First-principles data

crystal; theory; energy of the broken-symmetry doublet relative to the quartet [kJ/mol]
gaseous IrF6; ωB97M-V//PBE0-D3(BJ); 51.6
gaseous RhF2; PBE0-D3(BJ); 38.5
gaseous VCp2; ωB97M-V//PBE0-D3(BJ); 72.5
gaseous CoCl2(NMe3); r²SCAN-D4//PBE0-D3(BJ); 54.8